Computed values

(-111)-oriented monoclinic HfO2 with a hydroxylated surface holding 2.3 terminal OH, 2.3 bridged OH and 2.3 H2O per square nanometre, N atom (in C8H26N4Zr; bonded to H, 2 C and Zr; donating an H bond to O; one of 2 alike) of reacted Zr(NMe2)4 (turned into C8H26N4Zr (with H2 from the slab, on O)), at a coverage of 0.76/nm² by r2SCAN ΔSCF on r2SCAN+rVV10 geometries (remark: its lab check passed, but had no case like this; other products may be lower) -> core-level N 1s binding energy (from the vacuum level of the adsorbate-free surface, calibrated to one measured line) 404.68 eV
bare TiN(100) surface, surface N atom (bonded to 5 Ti, and to Ta of the adsorbate; level with the adsorbate-free surface's top heavy atom) beside the adsorbed product of the step TaCl5 → TaCl4* + Cl*, at a coverage of 0.86/nm² by RPBE ΔSCF on r2SCAN+rVV10 geometries (remark: its lab check passed, but had no case like this; the product may have lower forms) -> core-level N 1s binding energy (from the Fermi level, calibrated to one measured line) 398.04 eV, core-level N 1s binding-energy shift (relative to the substrate's own line) 0.82 eV
bare β-Si3N4(10-10), surface N atom (bonded to 3 Si; 2.0 Å below the adsorbate-free surface's top heavy atom; N-Si 1.72 to 1.75 Å) beside reacted InMe3 (split into CH3In (on N) and 2 × CH3 (on Si)), coverage 0.76 per nm² by r2SCAN ΔSCF on r2SCAN+rVV10 geometries (remark: its lab check passed, but had no case like this; other products may be lower) -> core-level N 1s binding energy (from the vacuum level of the adsorbate-free surface, calibrated to one measured line) 402.77 eV, core-level N 1s binding-energy shift (relative to the substrate's own line) -0.74 eV, initial-state part of the N 1s shift (relative to the substrate's own line) -0.69 eV, final-state (screening) part of the N 1s shift (relative to the substrate's own line) -0.05 eV